* NaNb0.75Ta0.25O3/SrTiO3 heterojunction (substrate: NaNb0.75Ta0.25O3(001)): a dielectric-dependent hybrid + spin-orbit coupling valence band discontinuity ΔEv (positive if higher in NaNb0.75Ta0.25O3) -0.490 eV, computed Eg(NaTa0.25Nb0.75O3) 3.69 eV, computed Eg(SrTiO3) 3.48 eV
* PbFI/MoTeS bilayer: r2SCAN+rVV10 with HSE06 band edges (remark: this method failed a lab check: barrier for holes) valence band discontinuity ΔEv (positive if higher in MoTeS) 0.716 eV
* FeCo(110) (Pm-3m)/Ar(100) (Fm-3m) contact: r2SCAN+rVV10 with HSE06 band edges (remark: this method failed a lab check: a barrier's change between two metals on one substrate) n-type Schottky barrier height 4.12 eV, p-type Schottky barrier height 6.29 eV
* PtS2 on HfNCl: HSE06 with r2SCAN's spin-orbit shift computed Eg(HfNCl) 3.37 eV, computed Eg(PtS2) 2.62 eV
* MgGa2SnN4 (Pmn2_1): r2SCAN+rVV10 density ρ 5.62 g/cm3, decomposition energy (negative if stable) 21 meV/atom, E_coh 4.43 eV atom⁻¹
* LuOBr bilayer: r2SCAN+rVV10 W_sep 0.277 J m⁻², shear stiffness 20.2 GPa/nm, interlayer distance between facing atomic planes 2.84 angstrom
* YPt3(110) (Pm-3m) on a BaPbO3(001) (Imma) substrate: r2SCAN+rVV10 (remark: this method failed a lab check: work of separation) ideal work of separation 3.03 J m⁻²
* Bi(01-12) contact to single-layer ZrSe3: r2SCAN+rVV10 with HSE06 band edges (remark: the sheet didn't stay whole; this method failed a lab check: a barrier's change between two contacts, against spectra) n-type Schottky barrier height 0.751 eV, p-type Schottky barrier height 0.473 eV
* Ta on amorphous ZrO2: r2SCAN (remark: a learned potential made the glass) Φm of the separated electrode 4.01 eV, unrelaxed Wad 4.04 J m⁻²
* Cr(110) (Im-3m) on a LiTl(110) (Pm-3m) substrate: r2SCAN+rVV10 ideal work of separation 2.46 J m⁻², closest atomic contact across the interface 2.79 angstrom, junction contact potential 1.10 eV
* BaMg2Sb2(0001) (P-3m1) on a La2O2S(0001) (P-3m1) substrate, fit 2: r2SCAN+rVV10 ideal work of separation 0.867 J m⁻², closest atomic contact across the interface 2.04 angstrom, interface dipole potential 1.10 eV
* LiCl(001) (rock salt structure)–W(110) interface: r2SCAN+rVV10 interfacial distance 2.88 angstrom